Computed values

| Formula | Case | Functional | Remark | Result |
|---|---|---|---|---|
| Ag(111) with 0.9×10¹⁴ Cl/cm² on its terrace | etch step *AgCl + *Cl → AgCl2(g) (the Ag is an adatom, and takes Cl from the terrace), 1.15 nm² cell | RPBE//r2SCAN+rVV10 | not checked against measurements | ΔE_rxn before desorption of the products 0.03 eV; reaction energy to the most stable adsorbed product state found -0.25 eV |
| adatom of chlorine on the NiSi2(111) surface terminated by silicon atoms | 2.0 Cl atoms/nm², most stable site | rev-vdW-DF2 | - | height of the chlorine atom over the uppermost atoms of the pristine surface 2.12 Å; Cl–Si nearest-neighbour distance 2.09 Å; Cl Bader charge -0.71 e |
| La2O3 (0001) (hexagonal, hydroxylated, 10.0 OH/nm²) | reaction O-H* + Hf(NEtMe)4 → O-Hf(NEtMe)3* + HNEtMe (first ligand exchange), 1.20 nm² cell | r2SCAN+rVV10 | not checked against measurements | adsorption energy before reaction (negative if bound) -1.97 eV; reaction energy with both reactants and products at infinite separation -2.36 eV; best-site reaction energy including product desorption, from separated reactants to separated products (best of the sites found) -2.53 eV; E(adsorbed products) − E(separated reactants), before desorption -2.80 eV; desorption energy E_des (gaseous product) 0.43 eV |
| reaction SiH* → H* + Si* on Si-terminated MnP-type RhSi(011) (axes b < a < c) | - | rev-vdW-DF2 | this method missed its lab check | Ea from the adsorbed reactant 0.35 eV |
| isolated system of one neutral sodium atom and one neutral rhenium atom | lowest electronic state found, classical scattering by the repulsive part of the potential, Re striking Na at rest, by laboratory energy | scalar-relativistic r2SCAN | not checked against measurements | Sn at 910 eV 646 eV Å²; Sn at 2730 eV 1140 eV Å²; Sn at 9100 eV 1960 eV Å²; Sn at 27299 eV 2950 eV Å² |
| tetragonal (P42/nmc) HfO2 co-doped with La on 12.5% and Ge on 6.25% of the cation sites, with compensating vacancies on 3.12% of the O sites | stress-free, one quasi-random Hf26La4Ge2O62 cell | HSE06 on r2SCAN+rVV10 geometries | not checked against measurements; the tetragonal cell is distorted, and is tetragonal only on average | calculated band gap (counting any defect levels) 5.7 eV |
| bare W(110) vs. a-SiO2 (4.1 OH/nm²) | initial uptake of HfCl4 after the inhibitor trimethoxy(phenyl)silane (100 Pa; a full layer wherever it stays), precursor at 10 Pa | transition-state theory on optB88-vdW//r2SCAN+rVV10 (no better than guessing on published processes) | r2SCAN+rVV10 missed its lab check on sticking probabilities; first steps on ideal surfaces, not a film's selectivity; one patch of a glass that a learned potential made; the slab has a lower form; this approach missed its lab check on selectivity; uptake on W(110) may be too high | base-10 logarithm of the uptake rate on W(110) relative to SiO2 at 150 °C 0.0; base-10 logarithm of the uptake rate on W(110) relative to SiO2 at 250 °C 0.0; base-10 logarithm of the uptake rate on W(110) relative to SiO2 at 350 °C -0.4 |
| gaseous SnF4(thf) | name: tetrafluoro(tetrahydrofuran)tin | r2SCAN-D4//ωB97X-D3(BJ) | not checked against measurements | vertical ionisation energy (VIE) 10.90 eV; AIE (cation is a loosely bound fragment complex) 9.75 eV; EA_vert 0.41 eV; AEA (anion consists of loosely bound fragments) 1.81 eV; VDE of the anionic complex of weakly interacting fragments 4.03 eV |
| amorphous 4:1:1 indium-gallium-zinc oxide | O atom (bonded to 3 In at 2.01 to 2.14 Å), defect-free, quenched sample 3 | LAK on r2SCAN geometries | such values missed their lab check; a learned potential made the glass | ¹⁷O QCC (C_Q) 5.00 MHz |
| the aqueous cleavage of the Si-N bond of SiCl(OH)2-NHSiH3 (a cluster model of nitride with leftover Cl) by HF | 3 further explicit waters, etchant at 1 mol/L, associative path | ωB97M-V/C-PCM//B3LYP-D4 | this method missed its lab check | free energy of the pre-reaction complex with respect to the isolated reactants at 25 °C 20.6 kJ/mol; ΔG(separated reactants → TS1) for Si-F formation with 2 H transfers at 25 °C 50.8 kJ/mol; Gibbs free energy of the first intermediate (adduct) relative to the separated reactants at 25 °C 19.5 kJ/mol; Gibbs free energy change from the separated reactants to the second intermediate, an adduct, at 25 °C -19.5 kJ/mol; free energy of the third transition state (Si-N bond breaking) with respect to the isolated reactants at 25 °C 0.1 kJ/mol; G_rel of the product complex (25 °C, reference: infinitely separated reactants) -54.4 kJ/mol |
| the gas-phase dissociative ionization e⁻ + AlMe2(SiH3) → AlMe2⁺ + SiH3 + 2 e⁻ | - | PBE0-D3(BJ)//ωB97X-D3(BJ) | not checked against measurements | 0 K thermochemical threshold energy 9.11 eV |
| polar orthorhombic (Pca21) ZrO2 with Te on 12.5% of the cation sites | stress-free, one quasi-random Zr28Te4O64 cell, uniform polarization reversal through the tetragonal structure | HSE06 on r2SCAN+rVV10 geometries | not checked against measurements; the tetragonal structure is distorted | ΔEsw (switching barrier) 96.2 meV per formula unit |